DFT results

* Ag2CuSn (Pmm2), +1% biaxial strain in the (001) plane: LDA calculated bandgap energy 0.00 eV
* Pb8S2Se5Te (Pm): r²SCAN (remark: doubtful) harmonic mean of the directional hole effective masses 0.139 m₀
* SiO2 (P6322), +2.4% biaxial strain in the (0001) plane: SevenNet-0+D3(BJ) (machine-learned potential) strain energy 3.392 meV atom⁻¹, average in-plane stress (tensile positive) 1.333 GPa
* TaZrSiGe (Pmm2): PET-OMat-S (machine-learned potential) bulk elastic modulus 137 GPa
* SnSSe, sheet: revPBE+D3(BJ) CBM depth below vacuum 4.99 eV
* MoAlNb (P3m1): revPBE DOS within ~0.2 eV of EF 0.531 states/eV per atom, Fermi-surface average of vF 3.946 10⁵ m/s
* Ge2GaSb3Te4Se4 (Cm): r²SCAN DOS within ~0.4 eV of EF 0.248 states/eV per atom
* CuAu2Co (C2/m), +6.75% [100]/[010] shear strain: PBE calculated bandgap energy 0.00 eV
* MoTi (Cmmm), +0.5% [010] uniaxial strain: PBE calculated bandgap energy 0.00 eV
* TiTaSiGe (Pmmm), -3% biaxial strain in the (010) plane, other dimensions held: MACE-MPA-0 (machine-learned potential) strain energy 45.59 meV atom⁻¹, average in-plane stress (tensile positive) -16.60 GPa
* SnGeBi4Te8, nanosheet, uniaxial strain εyy = +2%, y in-plane and ⊥ shortest lattice vector: revPBE (remark: doubtful: the k-points may have missed a band edge, or a crossing of bands) calculated bandgap energy 0.19 eV
* KBSi2O6 (P212121), pressure: 1.5 GPa: r²SCAN calculated bandgap energy 6.31 eV
* CuGaW2O8 (P2), +3% biaxial strain in the (001) plane, other dimensions held: PBEsol ⟨dNN⟩ 1.893 Å, shortest W–neighbor distance in the first coordination shell 1.818 Å, maximum first-shell bond length around tungsten 2.066 Å
* Cd2HfSnO6 (R3): MACE-MPA-0 (machine-learned potential) bulk elastic modulus 132 GPa
* Al4P2AsSb (Pmm2), +1.5% [001] uniaxial strain: PBEsol maximum first-shell bond length around aluminum 2.623 Å, mean ε_trans -0.490 %
* Ge3C (P-3m1): PBEsol (remark: doubtful: it includes the strain energy of another functional's geometry) formation energy 0.57 eV atom⁻¹
* Au3KS2 (C2/m), (001) biaxial strain, ε∥ = -2.25%, ε⊥ = 0: PBE average electron effective mass 0.39 m₀
* BiAsSb6Se12 (Pm), (001)-plane biaxial strain: -1%: PET-OMAD-S+D3(BJ) (machine-learned potential) cell volume per atom 24.4 Å^3/atom
* In2SeS, nanosheet: LDA (remark: doubtful) IP 6.49 eV
* wurtzite ZnS (P63mc): PBE softest optical mode frequency at q = 0 (negative if unstable) 66.95 cm-1, mean electronic dielectric constant ε∞ 5.846; vs measured: ZnS (phase not stated): electronic permittivity 5.2 (optical dielectric constant)
* Sn2Ge2Se3Te (Pm): rev-vdW-DF2 calculated bandgap energy 0.31 eV
* In4N3Cl3 (Cm), +0.5% biaxial strain in the (001) plane: PBEsol cell volume per atom 20.7 Å^3/atom
* Ba2NF (P-3m1), (0001)-plane biaxial strain: +4.5%: PW91 harmonic mean of the directional hole effective masses 3.023 m₀
* AlGaAsSb (R3m): GW (G0W0 from PBE) calculated Eg (direct) 1.176 eV